DFT results

Task: estimate the r2SCAN result for Ba3ScIr2O9 (P63/mmc).
Answer: E_form -2.39 eV/atom

Q: What does r2SCAN give for tetragonal Ni9Pt2Sb (P4/mmm) (remark: the magnetic order is undecided)?
A: The magnetic moment is 0.48 μ_B/atom.

Task: estimate the the study of a defect (r2SCAN, against HSE06's band edges) result for vanadium incorporated on the tantalum sublattice in lithiotantite (LiTa3O8).
Answer: defect formation energy at mid-gap under the most favorable growth conditions 0.57 eV

Task: estimate the the study of adsorption in HSE06+D4 (starting from r2SCAN's structures) result for the rhombohedral Ti2VMo2 (11-20) surface (R-3m).
Answer: HSE06+D4 adsorption energy of hydrogen -1.27 eV, HSE06+D4 adsorption energy of nitrogen -2.65 eV and ΔE_H* − ΔE_N* at the HSE06-D4 level 1.37 eV

Q: What does r2SCAN give for the (101) surface of Ti2GeSi3 (C2221)?
A: The surface energy per unit area is 1.75 J/m^2.

Q: What does DD-r2SCANH with spin-orbit coupling give for trigonal ordered Ge0.125Si0.875O2 (P3121)?
A: The calculated E_gap is 10.01 eV.

Task: estimate the r2SCAN result for cubic Ba2BiScO6 (Fm-3m).
Answer: theoretical density 7.04 g/cm3, formation energy ΔE_cp relative to the most competing phases -98 meV atom⁻¹ and cohesive energy (E_coh) 5.42 eV/atom

Task: estimate the HSE06 result for triclinic YWN2 (P-1).
Answer: calculated minimum direct band gap 0.91 eV